Computed values

At the r²SCAN (VASP) level, oxygen on Ta(110), after 13.7 L of O2 at 350 K shows an E_ads of the last O atoms of -5.17 eV and an average adsorption energy per O atom of -5.24 eV. According to HSE06 (our DFT code, unrelaxed), P for Ge in the film (site 3, with 4 Ti and 2 Si as neighbours) at a contact of amorphous Ti0.33(Si,Ge)0.67 on Si0.5Ge0.5, sample 3 has an E_seg relative to the bulk of -0.98 eV and an electron barrier height shift of -0.154 eV. According to CCSD(T) at the basis limit, the HF + F3Si-OSiF3 reaction has an activation energy Ea of 1.082 eV and an energy of products relative to reactants of -0.150 eV. According to HSE06 (our DFT code, on a learned potential's structure, coarse mesh), a Σ5(210) grain boundary in Mo with O in hole 1 and S in hole 2 and its roomy atom taken out, in a 2-fold cell has a segregation energy normalized by the number of defects of -2.31 eV. At the r2SCAN level, the P-on-Si defect in atomic layer 3 (site 1, next to 4 Si atoms) of the Si/amorphous Pt0.50Si0.50 junction, sample 2 shows an extra volume due to the impurity atom of -1.23 Å³, a residual energy after dopant removal of -0.045 eV and a residual volume change after dopant removal (absolute value) of 1.3 Å³. At the r²SCAN (CP2K, on a learned potential's structure, mesh: 2) level, Si migration along the Si⁰–Si²⁺–O path at the Si(001)/SiO2 interface (model A, entry 20, Si–Si = 2.36 Å, ∠Si–O–Si = 139°) shows a formation energy referenced to the atom in crystalline Si of 4.65 eV. At the the mean of r²SCAN and BEEF-vdW level, oxygen chemisorbed on a one-atom-thick technetium overlayer on the (111) face of platinum shows an Ead of O at 1/4 ML coverage of -3.84 eV, an incremental adsorption energy of O from 1/4 to 1/2 ML coverage of -3.41 eV, a differential O chemisorption energy (1/2 → 1 ML) of -3.03 eV, a work function at 1/4 ML relative to the clean surface of -0.13 eV, a perpendicular O vibrational frequency at 1/4 ML of 466 cm⁻¹ and an E(swapped) − E(unswapped) for the top two layers under oxygen of 0.64 eV/atom. According to HSE06+SOC, Ga substituting for Ge in plane 1 at the interface of amorphous Ti0.33(Si,Ge)0.67 on Si0.5Ge0.5 (site 3, with 1 Ti, 2 Ge and 1 Si neighbors, sample 2) has an E_seg relative to the bulk of -0.4 eV and an electron barrier height shift of 0.160 eV.